{"compound": "Cu4IrTi", "space_group": "F-43m, No. 216", "system": "+2.4% (001) biaxial strain, out-of-plane dimension fixed", "method": "HISS", "D(E) averaged from about 0.2 eV below to about 0.2 eV above EF [states/eV per atom]": 0.647, "energy relative to the unstrained structure [meV atom⁻¹]": 18.14, "⟨σ∥⟩ (tension positive) [GPa]": 9.084}
{"compound": "rhodplumsite (Pb2Rh3S2)", "system": "(0001)-plane biaxial strain: +0.8%", "method": "optB88-vdW", "D(E) averaged from about 0.2 eV below to about 0.2 eV above EF [states/eV per atom]": 0.548, "energy relative to the unstrained structure [meV atom⁻¹]": 1.710, "⟨σ∥⟩ (tension positive) [GPa]": 1.248}